DFT results

Crystal; Space group; System; Theory; Remark; Result
W; Im-3m, no. 229; P randomly substituted for W, concentration of 6.0 per 100 host sites, no thermal vibrations, isotropic average; LDA + Kubo-Greenwood on PBEsol geometries; "not checked against measurements; spin-orbit coupling, which is left out, would probably raise it"; "residual resistivity 57.4 μΩ cm; residual resistivity per defect concentration 9.6 μΩ cm per % of sites"
gas-phase reaction Hf(NHiPr)(NMe2)3 → Hf(NMe2)3 + NHiPr; -; -; CCSD(T)//PBE0-D3(BJ); not checked against measurements; bond dissociation enthalpy at 298 K 425.0 kJ/mol
Si(110), with one H on each top Si atom, after adsorbing 4.8 H per nm²; -; removal of one surface atom as SiH2(g), 1.25 nm² cell; rev-vdW-DF2//r2SCAN+rVV10; "not checked against measurements; a rebuilt layer, which a real surface needn't reach; an upper bound"; removal energy (at the easiest site found, with any ligands taken from the surface) 2.59 eV
polar-face SiO2/4H-SiC interface model 2; -; "C atom (bonded to 1 C at 1.69 Å and 4 Si at 1.78 to 1.88 Å; 1.7 Å from the defect's centre; 1.7 Å into the 4H-SiC from the interface at the Si face (0001) of 4H-SiC) at a C dangling bond (backed by three Si, a C adatom over a second-layer C) (charge +1; at the interface at the Si face (0001) of 4H-SiC) in a stack"; PBEsol ΔSCF on HSE06 geometries; "atoms' shifts narrowly missed their lab check; one small model of the interface"; "core-level C 1s binding-energy shift (relative to the same atom without the defect) 2.14 eV; initial-state part of the C 1s shift (relative to the same atom without the defect) 2.25 eV; final-state (screening) part of the C 1s shift (relative to the same atom without the defect) -0.11 eV"
gaseous ClO3F⁺; -; doublet, cation of: fluorotrioxochlorine; ωB97X-D3(BJ); -; "highest Hirshfeld spin population on one O atom 0.73; Hirshfeld spin population on the F atom -0.01"
the reaction 3 MoBr4(g) + 1/2 Si2Cl6(g) + 15/2 H2(g) → Mo3Si(s) + 12 HBr(g) + 3 HCl(g); -; -; ωB97M(2) with measured sublimation enthalpies and rev-vdW-DF2's formation energy of the solid; the same calculation in ωB97M-V missed its lab check; reaction enthalpy at 298 K 1.28 eV
amorphous SiO2 surface with an OH density of 4.1 nm⁻²; -; "reaction O-H* + HfCp(NMe2)3 → O-Hf(C5H5)(NMe2)2* + HNMe2 (HfCp(NMe2)3 = (cyclopentadienyl)tris(dimethylamido)hafnium) at a full inhibitor layer of HCOOH (bound by HCOOH + OH* → CHO2* + H2O; 4.1 per nm²), less one molecule per cell,, surface cell area 1.45 nm², p = 10 Pa"; transition-state theory on optB88-vdW//r2SCAN+rVV10; "not checked against measurements; from a constrained structure, not a true saddle; one patch of a glass that a learned potential made; other bonds change too; the slab has a lower form; with estimated vibrations"; "log10 of the reverse rate constant in s⁻¹ (250 °C) 10.0; log10 of the reaction probability per collision (250 °C) 0.0"
isolated neutral As–W diatomic system; -; lowest-lying state found, measured from the free-atom dissociation limit; scalar-relativistic MP2; "not checked against measurements; lacks spin-orbit coupling, which matters here; less sure, as one determinant describes the pair poorly"; interaction energy (1.2 Å apart) 74.75 eV
fluorine-functionalized amorphous Al2O3 at a coverage of 7.2 F/nm²; -; aniline adsorbed, slab cell with a surface area of 1.11 nm²; transition-state theory on rev-vdW-DF2//r2SCAN+rVV10; "not checked against measurements; includes a rearrangement of the surface; one patch of a glass that a learned potential made; the slab has a lower form"; "Arrhenius activation energy of molecular desorption (250 °C) 1.73 eV; log10 of the rate constant of molecular desorption in s⁻¹ (150 °C) -2.4; log10 of the rate constant of molecular desorption in s⁻¹ (250 °C) 1.5; log10 of the rate constant of molecular desorption in s⁻¹ (350 °C) 4.2; log10 of the rate constant of molecular desorption in s⁻¹ (450 °C) 6.1"
t-phase HfO2 (P42/nmc) with 6.25% Eu (cation-site basis) and 1.56% compensating O vacancies (O-site basis); -; zero external stress, random alloy modelled by one Hf30Eu2O63 SQS; r2SCAN+rVV10; "not checked against measurements; the tetragonal cell is distorted, and is tetragonal only on average"; "shortest edge of the pseudocubic cell 5.089 Å; middle edge of the pseudocubic cell 5.095 Å; longest edge of the pseudocubic cell 5.153 Å"
La interstitial in hydrogenated amorphous silicon nitride (a-SiN:H, 20 at.% H); -; E_F = E_CBM − E_g/2; PBEsol on r2SCAN geometries; "not checked against measurements; the glass is a bond-switching model; the guest binds to a flaw of the glass in some cells; this method may prefer other sites"; most stable charge state 1 e
polar orthorhombic (Pca21) HfO2 with uncompensated vacancies on 3.12% of the O sites; -; (111) film at +2% biaxial strain, Hf32O62 cell, single domain, axis 1 the long one and 3 along the polarization as counted from fluorite; PBEsol; not checked against measurements; "elastic constant C44 84 GPa; elastic constant C55 74 GPa; elastic constant C66 116 GPa"
the aqueous equilibrium [Ga(NH2OH)(H2O)5]³⁺ + NH2OH ⇌ [Ga(NH2OH)2(H2O)4]³⁺ + H2O; -; ligand, in any protonation state: hydroxylamine; PBE0-D3(BJ)/SMD//B3LYP-D4 with 12 explicit outer waters; "the same calculation in ωB97M-V/SMD missed its lab check; the method's mean absolute error on like measurements is 2.2 log units"; log10 of the binding constant at 25 °C 6.6
amorphous In-Ga-O with In:Ga = 3:1; -; In atom (bonded to 6 O at 2.03 to 2.59 Å), defect-free, melt-quenched sample 3; r2SCAN with semicore states; "such values missed their lab check, which had only other elements; a learned potential made the glass"; quadrupole coupling C_Q of ¹¹⁵In -363 MHz
TiSi2; Cmcm, no. 63; hop of a host Ti atom into an adjacent Ti vacancy, migration path of 3.31 Å, initial-to-final site vector (0, -0.21, 0.5) in crystal coordinates; r2SCAN + a wind-force scattering model; "this method missed its lab check; its sign is often wrong in transition metals"; "electron-wind coefficient K, the wind's effective charge times the resistivity (negative if pushed along the electron flow) (current along the jump) 318 μΩ cm; electron-wind coefficient K, the wind's effective charge times the resistivity (negative if pushed along the electron flow) (current along b) 517 μΩ cm; electron-wind coefficient K, the wind's effective charge times the resistivity (negative if pushed along the electron flow) (current along c) -170 μΩ cm"
CH2C(O)CHC(CH2)O(ads) → CH2C(O)CHC(CH)O(ads) + H(ads) on the Rh(111) surface; -; -; r2SCAN+rVV10//rev-vdW-DF2; "not checked against measurements; the slab's lower magnetic state isn't used"; reaction energy (each species adsorbed separately) 0.63 eV
otherwise hydrogen-terminated Si(001) 2x1 surface; -; "reaction GeCl4(g) → GeCl3* + Cl* (dissociative adsorption; GeCl3 goes to the Si atom and Cl to the Ge atom) at neighbouring atoms of two dimers in one row (bare Si and bare Ge), lateral cell area of 2.36 nm²"; r2SCAN+rVV10; not checked against measurements; "adsorption energy before reaction (negative if bound) -0.38 eV; reaction energy (from the separated reactants to the product) -2.82 eV; reaction energy (from the separated reactants to the product, at the best site found) -3.17 eV"
gas-phase dissociation CF2=CH → CF2 + CH; -; parent molecule: 2,2-difluorovinyl radical; r2SCAN-D4//ωB97X-D3(BJ); not checked against measurements; bond dissociation energy at 0 K 5.38 eV
vapor-phase conversion of Ir(CH2CHCH2)(CO)3 into IrH(CH2CHCH2)Cl(CO)3 via HCl oxidative addition; -; -; PBE0-D3(BJ)//ωB97X-D3(BJ); the same calculation in ωB97M-V missed its lab check on activation energies; activation enthalpy at 298 K (from separated reactants, singlet path) 95.0 kJ/mol
rhodium cluster (n = 3) on a monolayer MoS2 support; -; most favorable adsorption geometry found, cluster unreacted with the surface; r2SCAN+rVV10; "this method missed its lab check; rests on an intact structure that is metastable against reacting with the surface"; "binding energy per atom against isolated adatoms (positive if bound) 0.54 eV; energy to detach one atom as an isolated adatom 0.94 eV; energy per atom relative to the bulk metal 2.28 eV; binding energy per atom against free atoms (positive if bound) 3.51 eV"
ZrO2 in non-crystalline form; -; reaction Zr-O + H2O → Zr-OH + H-O of one molecule with one Zr-O bond, minimum encountered when sampling such bonds; rev-vdW-DF2 on r2SCAN+rVV10 geometries; "the same calculation in r2SCAN+rVV10 missed its lab check on reaction energies; a learned potential made the glass; the search is unsure in glasses with a metal; the attacked bond doesn't fully break"; reaction energy (from the free gas and the empty glass, negative if favourable) -1.05 eV
cubic SrTiO3; Pm-3m, no. 221; La_Ti center, chemical potentials referenced to the elemental phases; HSE06; "a hybrid suits this metal reservoir poorly; not checked against measurements"; "formation energy with Fermi level in mid gap 4.21 eV; most stable charge with Fermi level in mid gap -1 e; formation energy with Fermi level at valence band top (charge +1) 3.96 eV; formation energy with Fermi level at valence band top (charge -1) 5.88 eV"
isolated C adatom on the bare TaC(100) surface; -; -; rev-vdW-DF2; not checked against measurements; adsorption energy from the free atom (negative if bound) -6.382 eV
zinc blende GaN with Be on 16.7% of the cation sites and Sn on 16.7% of the cation sites; -; stress-free, one quasi-random Ga32Be8Sn8N48 cell; PBEsol; not checked against measurements; lattice constant a 4.487 Å
bare TiN(100); -; "reaction Mo(PhEt)2 → Mo(PhEt)* + PhEt* (Mo(PhEt)2 = bis(ethylbenzene)molybdenum) at a full inhibitor layer of butanal (bound by butanal → C4H7O* + ½ H2; 5.6 per nm²), 1.78 nm² cell, gas at 10 Pa"; transition-state theory on optB88-vdW//r2SCAN+rVV10; "not checked against measurements; a structure isn't fully relaxed; a surface atom is drawn up, over an unknown barrier; from a constrained structure, not a true saddle; its electronic state is in doubt; the final products' energy is unknown; the inhibitors move aside, over an unknown barrier; with estimated vibrations"; "log10 of the net rate per site in s⁻¹, ignoring competing reactions (150 °C) -87.1; log10 of the net rate per site in s⁻¹, ignoring competing reactions (250 °C) -70.8; log10 of the net rate per site in s⁻¹, ignoring competing reactions (350 °C) -59.7"
layered hexagonal (held flat) AlN with In on 33.3% of the cation sites; -; clamped to the wurtzite phase's (0001) plane at +1% biaxial strain, one quasi-random Al32In16N48 cell; HSE06 on r2SCAN+rVV10 geometries; not checked against measurements; energy relative to the wurtzite film 454.2 meV per formula unit
am-InGaZnO4; -; "O atom (bonded to 1 Ga and 2 Zn; to 1 In, 1 Ga and 2 Zn without the defect; 2.53 Å from the defect) at interstitial H (charge +1; as a hydroxyl; nearest metals Ga at 2.4 Å, Zn at 2.5 Å, In at 2.7 Å, Ga at 2.8 Å and In at 3.1 Å)"; LAK on r2SCAN geometries; "such values missed their lab check; a learned potential made the glass"; quadrupole coupling C_Q of ¹⁷O -3.18 MHz
shorted FeCAP made of (001)-oriented Pca21 Hf0.5Zr0.5O2 and (111)-oriented, titanium-terminated TiN electrodes; -; 8 cation planes thick, ordered alloy, rock-salt TiN strained to fit the film, abrupt single-domain model, polarization counted from cubic fluorite, polarized from bottom to top, with one O vacancy between cation planes 7 and 8 from the bottom, on a site that is threefold in the bulk, one per 79 Å², neutral cell; RPBE on r2SCAN+rVV10 geometries; "not checked against measurements; the film became distorted at an interface"; vacancy formation energy (relative to O2 at 0 K, uncorrected) 4.83 eV
baddeleyite-type HfO2; -; vanadium replacing Hf, q = +1; HSE06; -; "distance from V to O (the 7th nearest O) 2.60 Å; stretching force constant between V and O (the 7th nearest O) -4.2 eV/Å²"
tetragonal (P42/nmc) ZrO2 with Be on 6.25% of the cation sites and compensating vacancies on 3.12% of the O sites; -; stress-free, one quasi-random Zr30Be2O62 cell; r2SCAN; not checked against measurements; mean optical permittivity 4.90
sublimation 1/2 Sn2(OiPr)2Cl2(s) → SnC3ClH7O(g); -; molecular crystal, space group P21/c, Z = 2 in the primitive cell; rev-vdW-DF2; this method missed its lab check on differences between like compounds; change in zero-point energy on sublimation -3.4 kJ/mol
elementary step *Al(N(CH3)2)Cl2 → *Al(N(CH3)2)Cl + *Cl on NiAl(110) (Al/Ni-terminated); -; -; r2SCAN+rVV10//rev-vdW-DF2; this method puts whole depositions too far uphill; reaction energy (each species adsorbed separately) 0.19 eV